At the PBEsol level, PbGe$_2$Se$_3$ (Cmcm) shows an electronic density of states near the Fermi level (within about 0.4 eV) of 0.225 states/eV per atom and a Γ-point frequency of the computational cell's topmost phonon branch of 166.8 cm^-1. According to HSE06, Sn at the Cu position (SnCu) (site 1 of 2) in luzonite (Cu$_3$AsS$_4$) (1 in 12) has an electronic density of states near the Fermi level (within about 0.4 eV) of 0.272 states/eV per atom. According to LDA, Sc6SiSe3S2 (C2/m) has an electronic density of states near the Fermi level (within about 0.4 eV) of 0.476 states/eV per atom. At the LDA level, the Ta-Mo compound Ta$_5$Mo$_4$ (P-3m1) shows an electronic density of states near the Fermi level (within about 0.4 eV) of 0.790 states/eV per atom. According to PBEsol, the Mg-Rh-In compound MgRh$_3$In$_2$ (P4/mmm) has an electronic density of states near the Fermi level (within about 0.4 eV) of 0.289 states/eV per atom. At the BEEF-vdW level, Cu at the Pd position (CuPd) (site 3 of 3) in Fe-Co-Pd compound Fe$_3$Co$_4$Pd$_3$ (P3m1) (11.1% Cu) shows an electronic density of states near the Fermi level (within about 0.4 eV) of 1.044 states/eV per atom, a spin polarization near E$_F$ of -67.72 % and a maximum site-projected spin moment of 2.679 Bohr magnetons. According to HSEsol, a neutral Al-site vacancy (VAl) in Ca-Au-Al compound CaAu$_8$Al$_4$ (C2/m) (26-atom cell) has an electronic density of states near the Fermi level (within about 0.4 eV) of 0.295 states/eV per atom. According to PBEsol, a neutral Ga-site vacancy (VGa) (3-fold site) in Sr-Ga compound SrGa$_6$ (P4/mmm) (28-atom cell) has an electronic density of states near the Fermi level (within about 0.4 eV) of 0.321 states/eV per atom. At the r2SCAN-L level, terbium dodecaboride (Fm-3m) shows an electronic density of states near the Fermi level (within about 0.4 eV) of 0.289 states/eV per atom and a maximum site-projected spin moment of 5.654 Bohr magnetons. At the r²SCAN level, Ba at the Sr position (BaSr) (next to 6 P and 8 Pd) in strontium palladium phosphide (Sr$_2$Pd$_3$P$_3$) (Immm) (1 in 8) shows an electronic density of states near the Fermi level (within about 0.4 eV) of 0.346 states/eV per atom. At the vdW-DF-cx level, Cl at the S position (ClS) in Zr$_2$PS$_2$ (R-3m) (1 in 14) shows an electronic density of states near the Fermi level (within about 0.4 eV) of 0.339 states/eV per atom. At the r²SCAN level, Cu at the Zn position (CuZn) in Mg-Ag-Zn compound Mg$_5$AgZn$_2$ (Fmmm) (1 in 8) shows an electronic density of states near the Fermi level (within about 0.4 eV) of 0.293 states/eV per atom. According to optB88-vdW, ScIrRh6 (Fm-3m) has an electronic density of states near the Fermi level (within about 0.4 eV) of 0.920 states/eV per atom. According to r²SCAN, Ba4Cu4P2SbAs (Imm2) has an electronic density of states near the Fermi level (within about 0.4 eV) of 0.204 states/eV per atom. At the HSE06 level, tantalum niobium phosphide (Ta$_3$Nb$_5$P$_8$) (Cm) shows an electronic density of states near the Fermi level (within about 0.4 eV) of 0.134 states/eV per atom. At the HISS level, a neutral Sc vacancy (next to 2 C and 1 O) in Sc8C3O (R-3m) (48-atom cell) shows an electronic density of states near the Fermi level (within about 0.4 eV) of 0.342 states/eV per atom. At the SOGGA level, a neutral Mn-site vacancy (VMn) in Mn-Au compound MnAu$_7$ (I4/mmm) (32-atom cell) shows an electronic density of states near the Fermi level (within about 0.4 eV) of 0.374 states/eV per atom, a spin polarization near E$_F$ of -8.00 %, a net spin magnetisation per cell of 4.588 Bohr magnetons and a maximum site-projected spin moment of 4.107 Bohr magnetons. According to r2SCAN+SOC, Au at the Ag position (AuAg) in Ti-Ag compound Ti$_3$Ag (P4/nmm) (1 in 8) has an electronic density of states near the Fermi level (within about 0.4 eV) of 1.095 states/eV per atom. At the PBEsol level, a neutral Ta interstitial (Ta$_{\mathrm{i}}$) in vanadium tantalum oxide (VTaO$_4$) (P2/c) (24-atom cell) shows an electronic density of states near the Fermi level (within about 0.4 eV) of 0.275 states/eV per atom, a spin polarization near E$_F$ of 28.86 %, a net spin magnetisation per cell of 5.021 Bohr magnetons and a maximum site-projected spin moment of 1.816 Bohr magnetons. According to r2SCAN+D3(BJ)-ATM, a neutral Ag interstitial (Ag$_{\mathrm{i}}$) in Ag-Cu compound Ag$_5$Cu$_2$ (I4/mmm) (35-atom cell) has an electronic density of states near the Fermi level (within about 0.4 eV) of 0.261 states/eV per atom. According to r²SCAN, vanadium tantalum niobium carbide (V$_2$TaNb$_2$C$_5$) (C2/m) has an electronic density of states near the Fermi level (within about 0.4 eV) of 0.377 states/eV per atom. According to SCAN+rVV10, Pt at the Rh position (PtRh) (9-fold site) in Y-Rh-Ga compound YRh$_4$Ga$_6$ (P-6m2) (1 in 12) has an electronic density of states near the Fermi level (within about 0.4 eV) of 0.361 states/eV per atom. According to HSE06, Ga at the Pt position (GaPt) in Pt-Al compound Pt$_2$Al$_3$ (P-3m1) (1 in 18) has an electronic density of states near the Fermi level (within about 0.4 eV) of 0.126 states/eV per atom. According to HSE06, a neutral Ti-site vacancy (VTi) (8-fold site) in titanium molybdenum silicide (Ti$_3$Mo$_2$Si$_3$) (Amm2) (32-atom cell) has an electronic density of states near the Fermi level (within about 0.4 eV) of 0.508 states/eV per atom.